Computed values

| compound | case | theory | remark | EB(O 1s) (adsorbate-free surface E_vac = 0, calibrated to one experimental line) [eV] | O 1s binding energy shift relative to the substrate peak [eV] |
|---|---|---|---|---|---|
| α-cristobalite SiO₂(101) surface with 4.9 single silanol groups per nm² | O atom (in a molecule with no bond to the surface; bonded to C and Si; accepting an H bond from O; one of 2 alike) of intact adsorbed SiMe2(OMe)2, adsorption density 0.61 nm⁻² | PBEsol ΔSCF on r2SCAN+rVV10 geometries | its lab check passed, but had no case like this | 538.24 | 0.30 |